First-principles data

## orthorhombic Ir₃SnO₈ (Immm)
r²SCAN+rVV10 results
heat of formation: -1.17 eV per atom

## tetragonal In₃Au₄Mn (I4/mmm)
WC results
remark: doubtful: it includes the strain energy of another functional's geometry
heat of formation: -0.09 eV per atom

## tetragonal AlLaO (P4/nmm), (001)-plane biaxial strain: +1%
hybrid DFT (HSE06) results
density of states N(E) averaged over approximately EF ± 0.2 eV: 0.386 states/eV per atom

## orthorhombic ordered PbS₀.₅Te₀.₅ (Pmc2₁)
DFT-PBEsol results
calculated direct band gap: 1.240 eV

## SrGeF6 (R-3)
DFT (r2SCAN) results
volume: 14.7 Å³ per atom

## LaRuMnSi2 (I-4m2)
DFT (r2SCAN) results
lowest q = 0 optical phonon frequency ν_opt (minus sign if imaginary): 140.7 cm^-1

## monoclinic PdNiCo₂ (P2₁/m)
EAM (force field) results
arithmetic mean of the Voigt and Reuss shear moduli: 56.33 GPa
VRH Young's modulus: 151.7 GPa
ν (Hill average): 0.347
longitudinal sound speed in the polycrystalline material: 4.997 km s⁻¹
transverse sound velocity vt of the polycrystalline aggregate: 2.419 km s⁻¹
elastic-constant Debye temperature TD: 351.5 K

## cubic ZrCu₃LiTe₄ (P-43m)
PET-OMat-S (machine-learned potential) results
volume: 26.5 Å³ per atom